When the band of the bend of OH bonded to Si (2 modes per cell) at the reacting site after the step Hf-O-H* + GaMe3 → Hf-O-GaMe2* + CH4 (earlier: HfCl4 binds at O-H and loses Cl as HCl, then H2O replaces the grafted group's Cl with OH, releasing HCl (three times)) on α-cristobalite SiO₂(101) with a single-silanol density of 4.9 nm⁻² (1.6 nm² cell) is calculated with r2SCAN+rVV10 (remark: such values missed their lab check in r2SCAN+rVV10; the product may have lower forms), the harmonic wave number of the lowest-energy mode in the band is 1021 cm-1, the harmonic frequency ω of the band's highest-frequency mode is 1054 cm-1, the harmonic wavenumber ν̃ probed by a surface-normal electric field is 1054 cm-1 and the band position (harmonic, electric vector parallel to the surface) is 1024 cm-1.
We ran rev-vdW-DF2 on a bilayer of boron phosphide on MoSSe (Se-Mo-S from the bottom) sliding from AbA Bc to AbA Ca stacking (sites lettered from the bottom, anions in capitals, strained to a common lattice) (remark: not checked against measurements; only one of the two stackings is stable, so it can't switch) and found that its change in the electrostatic potential offset (upper vacuum plateau minus lower) is -2.0 mV and its switchable vertical polarization in 2D (half the absolute difference in areal dipole density between the two states) is 0.009 pC/m.
When the band of the scissor of NH2 bonded to Al and Hf (one mode per cell) at the reacting site after the step N-H* + N-Hf(NH2)3* → (N)2Hf(NH2)2* + NH3 (earlier: HfCl4 binds at N-H and loses Cl as HCl, then NH3 replaces the grafted group's Cl with NH2, releasing HCl (three times)) on AlN(10-10), with one NH2 on each top Al and one H on each top N (0.9 nm² cell) is calculated with PBEsol (remark: not checked against measurements; the product may have lower forms), the per-cell infrared absorption intensity for light polarized normal to the surface is 2.9 km/mol.
When the third transition state in the aqueous cleavage of the Si-Si bond of SiH(SiH3)2-SiH3 (a cluster model of silicon) by OH⁻ (2 further explicit waters, etchant at 1 mol/L, associative path; at this point: H transfer) is calculated with B3LYP-D4/C-PCM, the Si–Si_LG distance (LG: leaving group) is 4.026 angstrom and the unsigned wavenumber of the imaginary mode is 1003 cm-1.
We ran DD-r2SCAN on the Sn_{Ga}-Li_{Ga} associate in GaN (in its lowest form at each charge) (remark: not checked against measurements) and found that its lowest diagonal component of the elastic dipole tensor in its principal axes, for charge state -1 and a Fermi level at the valence band edge (positive if it swells the crystal) is 8.1 eV, its intermediate principal value of the force dipole tensor (elastic dipole, positive for dilation of the crystal) in the -1 charge state, EF at the valence band top is 9.0 eV and its elastic dipole tensor, max. principal value (q = -1, EF at VBM, > 0 for expansion) is 9.6 eV.
When the SiH₂CH₃ adsorbate on a tetragonal WSi₂(112) slab with Si termination and a pre-existing W adlayer of 18.5 atoms nm⁻² (1.24 nm² cell) is calculated with r2SCAN+rVV10//rev-vdW-DF2 (remark: the same calculation in rev-vdW-DF2 missed its lab check on clean surfaces; an adsorbed state may be short-lived; the layer is metastable), the E_form (ref. CH₄(g), SiH₄(g), H₂(g)) is -3.18 eV.
When Se on S's site beside a vacancy of S in the same plane in free-standing monolayer 2H-MoS2 is calculated with rev-vdW-DF2 (remark: not checked against measurements), the complex binding energy for neutral defects (isolated defects minus complex) is 0.01 eV.
We ran HSE06 on interstitial H in amorphous In-Ga-Zn oxide (In:Ga:Zn = 2:1:1) (171-atom sample no. 1, Fermi level at the conduction band minimum, against ½H2) (remark: a learned potential made the glass; the activation energy is too high, to judge by measurements) and found that its E_f + Em (lowest formation energy, long-range migration barrier), q = +1 is 0.13 eV.
We ran HSE06 on r2SCAN geometries on an In atom (bonded to 4 O; 3.68 Å from the defect) at an O vacancy (charge 0; the missing O was bonded to 2 In and 2 Zn; nearest metals Zn at 1.4 Å, Zn at 1.5 Å, In at 2.4 Å, In at 2.6 Å and Zn at 3.6 Å) in amorphous InGaZnO_x (In/Ga/Zn molar ratio 3/1/1) (remark: such values missed their lab check, which had only other elements; a learned potential made the glass) and found that its ¹¹⁵In nuclear quadrupole coupling constant (C_Q) is -126 MHz.
We ran PBE0-D3(BJ)//ωB97X-D3(BJ) on the gas-phase dissociative ionization e⁻ + Nb(CF3)Cl4 → NbCl4 + CF3⁺ + 2 e⁻ (remark: not checked against measurements) and found that its thermodynamic threshold (T = 0 K) is 10.42 eV.
When (CH3)3CNH2 adsorbed on Ru(0001) precovered with 9.8 O per nm² (1.02 nm² cell) is calculated with rev-vdW-DF2, the shortest N–Ru bond length between adsorbate and surface is 2.25 angstrom, the r_max(C–C), adsorbate-internal bonds is 1.54 angstrom and the carbon–nitrogen bond length in the adsorbate is 1.52 angstrom.
When the band of the bend of SiH bonded to three Si (4 modes per cell) beside the reacting site before the step PH3(g) → PH2* + H* (at two bonded surface atoms (bare Si and bare Si)) on otherwise H-covered Si(110) (1.3 nm² cell) is calculated with PBEsol (remark: not checked against measurements), the per-cell infrared absorption intensity for light polarized normal to the surface is 1.7 km/mol.
We ran harmonic transition-state theory on RPBE//rev-vdW-DF2 on the dissociation of adsorbed MoF₆ into adsorbed MoF₅ and F on the Cl-covered, Si-terminated Mo₃Si(110) surface (7.4 Cl nm⁻²) (1.35 nm² cell) (remark: the layer rearranges into a higher form than its reference, and a lower one may exist; may be too fast, as any rise to the separated fragments isn't counted; the reactant is unbound in this method, so this means little) and found that its 200 °C forward rate constant, log10(k/s⁻¹) is 12.5, its 300 °C forward rate constant, log10(k/s⁻¹) is 12.5 and its 400 °C forward rate constant, log10(k/s⁻¹) is 12.5.
When Bᵢ in antimonselite (Sb₂Se₃) is calculated with r2SCAN+rVV10 with HSE06 band edges (remark: a lower state may be missing), the ZPL energy for hole capture by the +2 charge state is 0.77 eV.
When the band of the Si-C stretch of CH2 bonded to C and Si (one mode per cell) at the reacting site after the step O-H* + Si(nPr)Cl3 → O-Si(nPr)Cl2* + HCl on hydroxylated m-HfO₂(1̄11) surface (OH coverage: 2.3 nm⁻² terminal, 2.3 nm⁻² bridging) (1.3 nm² cell) is calculated with PBEsol (remark: not checked against measurements; the product may have lower forms; rough, from few k-points), the IR intensity per cell summed over both in-plane directions is 40 km/mol.
We ran HSE06 on Co on B's site in BN (space group F-43m) (charge -1, spin 3/2, about Td symmetry, nucleus: Co with 4 N at 1.82 Å, part of the defect and with the most spin) (remark: not checked against measurements) and found that its cobalt-59 electric quadrupole coupling constant eQV_zz/h is 0.00 MHz.